compound, functional, remark, "reaction energy E_rxn, non-interacting separate adsorbates [eV]"
dissociation step *CHNH → *CH + *NH on the (111) facet of Mo, r2SCAN+rVV10//rev-vdW-DF2, not checked against measurements, -0.90
surface reaction SiF3_ads → SiF2_ads + F_ads on single-crystal Ru(0001), rev-vdW-DF2, not checked against measurements, 0.71